compound	symmetry	case	functional	remark	net spin magnetisation per cell [μ_B]	largest atomic spin magnetic moment [μ_B]
Al$_{6}$P$_{3}$As$_{2}$Sb	Pm, monoclinic	point defect $\mathrm{Pb_{Al}}$ (site 6 of 6), 1 in 12	PBEsol+D3(BJ)	doubtful	0.333	0.066